Simulation summary

* amorphous InGaZnO4 cooled from the melt at 270 K/ps, O atom (bonded to 2 In and 1 Zn; 3.21 Å from the defect) at an O vacancy (charge +2; the missing O was bonded to 2 In and 1 Ga; nearest metals Ga at 2.1 Å, In at 2.4 Å, In at 2.8 Å, Ga at 3.5 Å and In at 3.8 Å): r2SCAN meta-GGA (remark: not checked against measurements; a learned potential made the glass; includes a lasting rearrangement of the glass; without the cell's charged background, about 0.2 eV higher per unit of positive charge; with the core hole its sign may differ) O 1s BE shift (initial state only) vs. mean O BE of the defect-free film 0.01 eV, O 1s binding energy shift in the initial-state approximation, relative to the same atom without the defect 0.39 eV